Calculated properties

crystal	space group	system	functional	remark	result
CaY2Se4	P2/m, No. 10	phosphorus substituting for selenium (P(Se)) (5-fold site), 1 in 16	DFT-r2SCAN	-	net spin moment of the cell 1 μB
(010) MgSc5N6 surface	C2/m, No. 12	14.2 Å film	HISS	doubtful: it includes the strain energy of another functional's geometry	surface energy 2.81 J/m²
(11-20) TaNb3C2N2 surface	P-6m2, No. 187	4.5 Å film	optB88-vdW	-	density of states within about 0.2 eV of the Fermi level 0.713 states/eV per atom
CdMg3Zn2O6	Cm, No. 8	-	MACE-MPA-0+D3(BJ) (machine-learned potential)	-	energy of formation -2.13 eV per atom
In3Ga2P5	Imm2, No. 44	neutral gallium-on-phosphorus antisite defect (Ga(P)) (site 1 of 3), 30-atom cell	DFT-PBEsol	doubtful	net spin moment of the cell 0.333 μB; largest spin moment on one atom 0.041 μB
Ta4AlC3	P6_3/mmc, No. 194	lanthanum substituting for tantalum (La(Ta)) (6-fold site), 4.17% La	DFT-r2SCAN	-	density of states within about 0.4 eV of the Fermi level 0.261 states/eV per atom
Ta2WN3	P-6m2	(11-20) surface, 8.7 Å film	EV93	-	density of states within about 0.2 eV of the Fermi level 0.384 states/eV per atom
AgGaOS	P2_1/c, No. 14	-	DFT-PBEsol	-	lowest optical phonon at the zone centre (negative if imaginary) -28.08 cm⁻¹
UNiO4	Imma, No. 74	neutral vacancy on the uranium sublattice (V(U)), 24-atom cell	DFT-PBEsol	doubtful: the cell, or its vacuum, may be too small for this result	mean outward shift of the defect site's first shell of neighbours 0.288 Å; largest shift of a host atom 0.526 Å
CsClF6	R-3	(11-20) surface, 15.8 Å film	DFT (LDA)	-	electron affinity 5.29 eV
(100) LaHfNbN3 surface	P2_1/m, No. 11	11.1 Å film	vdW-DF-C09	-	work function 2.69 eV
V2AlN	R-3m	(11-20) surface, 7.1 Å film	DFT-HSE06	doubtful: it includes the strain energy of another functional's geometry	surface energy 2.23 J/m²